{"formula": "RhCuSn3", "sg": "I4mm", "xc": "PET-OMat-S (machine-learned potential)", "remark": "without LO-TO splitting", "top zone-centre optical mode [cm^-1]": 157}
{"formula": "ordered Hf0.5Zr0.5Mg2", "sg": "Immm", "xc": "MACE-MPA-0 (machine-learned potential)", "remark": "without LO-TO splitting", "top zone-centre optical mode [cm^-1]": 274}
{"formula": "Fe2Pt2PdNi2", "sg": "C2/m", "xc": "PET-OMat-S (machine-learned potential)", "remark": "without LO-TO splitting", "top zone-centre optical mode [cm^-1]": 248}
{"formula": "CaMn2NP", "sg": "Cmcm", "xc": "MACE-MPA-0 (machine-learned potential)", "remark": "without LO-TO splitting", "top zone-centre optical mode [cm^-1]": 563}